Computed values

| Crystal | Space group | Theory | Remark | Energy of mixing from LiF and LiH in the Fm-3m structure [meV/atom] |
|---|---|---|---|---|
| Li6H5F | C2/m | HSEsol | doubtful: it includes the strain energy of another functional's geometry | 13.67 |
| Li3HF2 | C2/c | HSEsol | doubtful: it includes the strain energy of another functional's geometry | 20.29 |
| monoclinic Li2HF | C2/m | DFT-r2SCAN | doubtful: it includes the strain energy of another functional's geometry | 18.96 |